{"compound": "K4Cu3Br10", "space_group": "No. 139", "method": "r2SCAN+U+rVV10", "electrons per atom (filled shells, K 3p)": 6.0, "band centre from the Fermi level (filled shells, K 3p) [eV]": -12.56, "electrons per atom (filled shells, Cu 3d)": 9.6, "band centre from the Fermi level (filled shells, Cu 3d) [eV]": -3.07, "electrons per atom (filled shells, Br 4p)": 5.5, "band centre from the Fermi level (filled shells, Br 4p) [eV]": -1.97}
{"compound": "Pt6CuGa", "space_group": "No. 225", "method": "r2SCAN", "electrons per atom (filled shells, Pt 5d)": 8.9, "band centre from the Fermi level (filled shells, Pt 5d) [eV]": -3.43, "electrons per atom (filled shells, Cu 3d)": 9.7, "band centre from the Fermi level (filled shells, Cu 3d) [eV]": -2.06, "electrons per atom (filled shells, Ga 4s)": 1.3, "band centre from the Fermi level (filled shells, Ga 4s) [eV]": -6.90}
{"compound": "Ba2IrO6", "space_group": "No. 186", "method": "r2SCAN", "electrons per atom (filled shells, Ba 5p)": 5.9, "band centre from the Fermi level (filled shells, Ba 5p) [eV]": -11.12, "electrons per atom (filled shells, Ir 5d)": 5.7, "band centre from the Fermi level (filled shells, Ir 5d) [eV]": -6.50, "electrons per atom (filled shells, O 2p)": 4.9, "band centre from the Fermi level (filled shells, O 2p) [eV]": -2.71}
{"compound": "Hf4Al2CN", "space_group": "P-3m1", "method": "r2SCAN", "electrons per atom (filled shells, N 2p)": 4.0, "band centre from the Fermi level (filled shells, N 2p) [eV]": -5.74}